Calculated properties

Q: What does B2GP-PLYP-D3(BJ)//ωB97X-D3(BJ) give for the gas-phase dissociative electron attachment e⁻ + InMe3(NHMe2) → InMe3⁻ + HNMe2 (remark: not checked against measurements)?
A: The 0 K thermochemical threshold energy is 0.63 eV.

Task: estimate the PBE0-D3(BJ)//ωB97X-D3(BJ) result for the gas-phase dipolar dissociation e⁻ + TeH(SiH$_3$) → TeH⁻ + SiH$_3$⁺ + e⁻ (remark: not checked against measurements).
Answer: 0 K thermochemical threshold energy 8.87 eV

Q: What does B2GP-PLYP-D3(BJ)//ωB97X-D3(BJ) give for NH$_2$⁻ formation from PH(NH$_2$) by gas-phase DEA with loss of neutral PH (remark: not checked against measurements; a structure keeps a stray imaginary mode)?
A: The 0 K thermochemical threshold energy is 2.60 eV.

Q: What does CCSD(T)//ωB97X-D3(BJ) give for the gas-phase dissociative ionization e⁻ + SiEt(OMe) → Si(OMe) + C2H5⁺ + 2 e⁻ (remark: not checked against measurements)?
A: The 0 K thermochemical threshold energy is 11.05 eV.

Q: What does ωB97M-V//ωB97X-D3(BJ) give for the gas-phase dissociative ionization e⁻ + Ir(EtCp)(CO) → Ir(CO)⁺ + EtCp + 2 e⁻ (remark: not checked against measurements; a ground state's spin is unsure)?
A: The 0 K thermochemical threshold energy is 11.62 eV.

Q: What does B2GP-PLYP-D3(BJ)//ωB97X-D3(BJ) give for the gas-phase dissociative electron attachment e⁻ + NiPr2 → NiPr⁻ + iPr (parent molecule: diisopropylaminyl radical) (remark: not checked against measurements)?
A: The 0 K thermochemical threshold energy is 2.75 eV.

Task: estimate the B2GP-PLYP-D3(BJ)//ωB97X-D3(BJ) result for the gas-phase dissociative ionization e⁻ + Al(MeCp)Me2 → Al(MeCp)Me⁺ + CH3 + 2 e⁻ (remark: not checked against measurements).
Answer: 0 K thermochemical threshold energy 8.13 eV

Task: estimate the B2GP-PLYP-D3(BJ)//ωB97X-D3(BJ) result for the gas-phase dissociative ionization e⁻ + WSCl3 → WSCl2 + Cl⁺ + 2 e⁻ (remark: not checked against measurements; a ground state's spin is unsure).
Answer: 0 K thermochemical threshold energy 16.88 eV

Q: What does PBE0-D3(BJ)//ωB97X-D3(BJ) give for loss of neutral O$_2$CH on electron ionization of gas-phase Ni(O$_2$CH) to leave Ni⁺ and 2 free electrons (remark: not checked against measurements)?
A: The 0 K thermochemical threshold energy is 11.68 eV.

Q: What does r2SCAN-D4//ωB97X-D3(BJ) give for H-atom loss on electron ionization of gaseous CH$_2$FCF$_3$ (products: CF$_3$CHF⁺ + H + 2 e⁻) (parent molecule: 1,1,1,2-tetrafluoroethane)?
A: The 0 K thermochemical threshold energy is 13.81 eV.

Q: What does CCSD(T)//ωB97X-D3(BJ) give for the loss of Cl⁻ from CoHCl$_2$ on gas-phase electron attachment to leave neutral CoHCl (remark: not checked against measurements; spin-contaminated)?
A: The 0 K thermochemical threshold energy is -0.71 eV.

Task: estimate the r2SCAN-D4//ωB97X-D3(BJ) result for the gas-phase dissociative electron attachment e⁻ + GaH(OMe) → Ga(OMe) + H⁻ (remark: not checked against measurements).
Answer: 0 K thermochemical threshold energy 0.51 eV

Q: What does PBE0-D3(BJ)//ωB97X-D3(BJ) give for the gas-phase ion-pair formation e⁻ + SiH3(OMe) → SiH3⁻ + OCH3⁺ (rearranged) + e⁻ (remark: not checked against measurements)?
A: The 0 K thermochemical threshold energy is 10.45 eV.

Q: What does PBE0-D3(BJ)//ωB97X-D3(BJ) give for the gas-phase dissociative ionization e⁻ + GaCl(NH3) → Ga(NH3)⁺ + Cl + 2 e⁻ (remark: not checked against measurements)?
A: The 0 K thermochemical threshold energy is 9.76 eV.

Task: estimate the r2SCAN-D4//ωB97X-D3(BJ) result for OH⁻ formation from SnCl(OH)$_3$ by gas-phase DEA with loss of neutral SnCl(OH)$_2$ (remark: not checked against measurements).
Answer: 0 K thermochemical threshold energy 1.88 eV

Q: What does ωB97M-V//ωB97X-D3(BJ) give for dissociative electron capture by gaseous GaFI$_2$ to give GaI$_2$⁻ and atomic fluorine (remark: not checked against measurements)?
A: The 0 K thermochemical threshold energy is 1.81 eV.

Q: What does ωB97M-V//ωB97X-D3(BJ) give for the gas-phase dissociative electron attachment e⁻ + Hf(CH2tBu)Cl3 → Hf(CH2tBu)Cl2 + Cl⁻ (remark: not checked against measurements)?
A: The 0 K thermochemical threshold energy is 1.82 eV.

Task: estimate the r2SCAN-D4//ωB97X-D3(BJ) result for the gas-phase dissociative electron attachment e⁻ + GaMe2(SMe) → GaMe2⁻ + SMe (remark: not checked against measurements).
Answer: 0 K thermochemical threshold energy 2.60 eV

Q: What does B2GP-PLYP-D3(BJ)//ωB97X-D3(BJ) give for the gas-phase dissociative ionization e⁻ + ZrCpF3 → ZrCpF2 + F⁺ + 2 e⁻ (remark: not checked against measurements)?
A: The 0 K thermochemical threshold energy is 23.81 eV.

Task: estimate the r2SCAN-D4//ωB97X-D3(BJ) result for dissociative electron ionisation of an isolated CoF(CO)$_2$ molecule giving neutral Co(CO)$_2$, F⁺ and 2 outgoing electrons (remark: not checked against measurements; the double hybrid and the other functionals disagree).
Answer: 0 K thermochemical threshold energy 22.23 eV

Q: What does PBE0-D3(BJ)//ωB97X-D3(BJ) give for the formation of the loosely bound complex HfF$_3$(PH$_3$)⁻ and a free F atom by DEA to HfF$_4$(PH$_3$) in the gas phase (remark: not checked against measurements)?
A: The 0 K thermochemical threshold energy is 5.92 eV.

Q: What does CCSD(T)//ωB97X-D3(BJ) give for the gas-phase dissociative electron attachment e⁻ + MoOCl(NMe2) → MoOCl⁻ + NMe2 (remark: not checked against measurements; some of this molecule's thresholds have a large triples correction; a ground state's spin is unsure)?
A: The 0 K thermochemical threshold energy is 1.89 eV.

Q: What does r2SCAN-D4//ωB97X-D3(BJ) give for ion-pair production in the gas phase (e + Hf(SH)$_3$ → Hf(SH)$_2$⁺ + SH⁻ + e) (remark: not checked against measurements)?
A: The 0 K thermochemical threshold energy is 8.79 eV.

Q: What does PBE0-D3(BJ)//ωB97X-D3(BJ) give for the gas-phase ion-pair formation e⁻ + GeMe3(NHtBu) → GeMe2(NHtBu)⁺ + CH3⁻ + e⁻ (remark: not checked against measurements)?
A: The 0 K thermochemical threshold energy is 8.92 eV.

Task: estimate the CCSD(T)//ωB97X-D3(BJ) result for the gas-phase ion-pair formation e⁻ + Ru(CO)(PH3) → Ru(CO)⁻ + PH3⁺ + e⁻ (remark: not checked against measurements; a ground state's spin is unsure; spin-contaminated).
Answer: 0 K thermochemical threshold energy 9.76 eV

Task: estimate the B2GP-PLYP-D3(BJ)//ωB97X-D3(BJ) result for the gas-phase dissociative ionization e⁻ + Y(EtCp)3 → Y(EtCp)2⁺ (rearranged) + EtCp + 2 e⁻ (remark: not checked against measurements).
Answer: 0 K thermochemical threshold energy 8.43 eV

Q: What does B2GP-PLYP-D3(BJ)//ωB97X-D3(BJ) give for the gas-phase dissociative ionization e⁻ + InMe(SMe) → In(SMe)⁺ + CH3 + 2 e⁻ (remark: not checked against measurements)?
A: The 0 K thermochemical threshold energy is 8.59 eV.

Task: estimate the B2GP-PLYP-D3(BJ)//ωB97X-D3(BJ) result for the gas-phase ion-pair formation e⁻ + AgMe → Ag⁺ + CH3⁻ + e⁻ (remark: not checked against measurements).
Answer: 0 K thermochemical threshold energy 9.39 eV

Q: What does ωB97M-V//ωB97X-D3(BJ) give for the gas-phase ion-pair formation e⁻ + Pt(CO)2(NCMe) → Pt(CO)2⁻ + MeCN⁺ + e⁻ (NCMe: acetonitrile) (remark: not checked against measurements)?
A: The 0 K thermochemical threshold energy is 11.40 eV.

Task: estimate the ωB97M-V//ωB97X-D3(BJ) result for the dipolar dissociation (DD) channel e⁻ + SnF(OH)$_2$ → F⁻ + [Sn(OH)$_2$]⁺ + e⁻ (gas phase) (remark: not checked against measurements).
Answer: 0 K thermochemical threshold energy 9.01 eV

Q: What does PBE0-D3(BJ)//ωB97X-D3(BJ) give for the dipolar dissociation (DD) channel e⁻ + IrCl(CO) → Cl⁻ + [Ir(CO)]⁺ + e⁻ (gas phase) (remark: not checked against measurements)?
A: The 0 K thermochemical threshold energy is 8.55 eV.

Q: What does B2GP-PLYP-D3(BJ)//ωB97X-D3(BJ) give for the ionizing electron–Pd(CO)$_4$ collision in the gas phase that yields the Pd(CO)$_3$ cation, a neutral CO fragment and 2 free electrons (remark: not checked against measurements)?
A: The 0 K thermochemical threshold energy is 9.10 eV.